[HSE] CaAs2O6 (P63/mcm): theoretical min. direct gap = 5.95 eV
[HSE] Ba2ZnWO6 (Fm-3m): theoretical min. direct gap = 4.57 eV